First-principles data

Within PBEsol, the (100) surface of rutile vanadium dioxide (space group P42/mnm) (4.6 Å thick) (remark: doubtful) is found to have an electronic density of states near the Fermi level (within about 0.2 eV) of 0.985 states/eV per atom.
ordered LiTa0.5Nb0.5O3 (space group R3) was studied in PET-OMAD-S (machine-learned potential), where its ΔH_mix relative to LiNbO3 (R-3) and LiTaO3 (R-3) equals 1.603 meV per atom.
A neutral Nb vacancy (site 3 of 3) in MoNb3N4 (space group Pmm2) (32-atom host supercell) was studied in PBE, where its electronic density of states near the Fermi level (within about 0.4 eV) equals 0.256 states/eV per atom.
Within PBEsol, the (11-20) surface of strontium disilicide (space group P-3m1) (4.0 Å thick) is found to have an E_vac − E_F of 3.85 eV.
The (11-20) surface of InCuPI (space group R3m) (14.5 Å thick) was studied in LDA, where its calculated band-gap energy equals 0.80 eV.
Within rVV10, the (100) surface of FeB-type titanium monosilicide (space group Pnma) (9.8 Å thick) is found to have an electronic density of states near the Fermi level (within about 0.2 eV) of 0.605 states/eV per atom.
Cs2HI (space group P4/mbm) was studied in BLYP, where its electron effective mass m* equals 0.48 m₀.
Within PBEsol, lithium gallium selenide (space group Cm) is found to have a max. Γ phonon freq. (computed cell) of 444.8 cm^-1.